Simulation summary

PET-OMAD-S+D3(BJ) (machine-learned potential) predicts that ordered Hg0.6Zn0.4Te (space group I-4m2, no. 119) (under uniaxial strain of -1.2% in the [001] direction) has an E_strained − E_unstrained of 0.316 meV/atom and a uniaxial stress σ (positive in tension) of -0.281 GPa.

GGA-PBEsol predicts that BiGaO3 (space group Pcca) (-1.2% uniaxial strain along [001]) has an E_strained − E_unstrained of 0.395 meV/atom and a uniaxial stress σ (positive in tension) of -0.763 GPa.